First-principles data

diamond-cubic Ge (Fd-3m), S on Ge's site next to a vacancy of Ge, at the measured lattice, charge -1, spin 1/2, about Cs symmetry, nucleus: Ge with 4 Ge at 2.46 to 2.53 Å, 2.53 Å from the atom with the most spin, mean of 2 alike by r²SCAN on HSE06 geometries (remark: probably depends on the cell's size; sensitive to the k-mesh; the isotropic part lacks core polarization) → ⁷³Ge Fermi contact hyperfine interaction -28.2 MHz, b(⁷³Ge) (hyperfine tensor with A∥ = a + 2b) -3.40 MHz
alpha-quartz GeO2 (P3121, trigonal), complex of an Al atom occupying a Ge lattice site and a Si atom occupying a Ge lattice site, charge +1, spin 1, about C1 symmetry, nucleus: Ge with 4 O at 1.71 to 1.86 Å, 1.86 Å from the atom with the most spin by r²SCAN on HSE06 geometries (remark: the isotropic part lacks core polarization) → ⁷³Ge Fermi contact hyperfine interaction 6.08 MHz, b(⁷³Ge) (hyperfine tensor with A∥ = a + 2b) 0.20 MHz
zinc-blende SiGe (F-43m), Y on Si's site, an ordered alloy, charge 0, spin 1/2, about Cs symmetry, nucleus: Ge with 4 Si at 2.40 to 2.42 Å, 3.24 Å from the atom with the most spin by PBEsol on HSE06 geometries (remark: sensitive to the k-mesh; rough, as it's sensitive to the k-mesh; the isotropic part lacks core polarization) → ⁷³Ge Fermi contact hyperfine interaction -5.73 MHz, b(⁷³Ge) (hyperfine tensor with A∥ = a + 2b) -0.55 MHz